First-principles data

According to r2SCAN on r2SCAN+rVV10 geometries, 2H-WSe2 (P63/mmc) with Ru on 4.17% of the W sites (6.7×10²⁰ cm⁻³) (bulk layered crystal, periodic array of neutral dopants, at the undoped r2SCAN+rVV10 lattice, site symmetry mm2, no spin-orbit coupling) (remark: not checked against measurements; another form is close in energy, and other methods may prefer it) has an average energy of the resonant Ru d level in the conduction band (VBM = 0) of 1.35 eV, an energy above the valence band edge of the bottom of the conduction-band Ru d level of 1.09 eV, an upper limit of the conduction-band Ru d level above the valence band maximum (VBM) of 1.50 eV, a fractional occupation of the Ru d level in the conduction band of 0.0 % and a Ru character of the Ru d level in the conduction band of 32 %.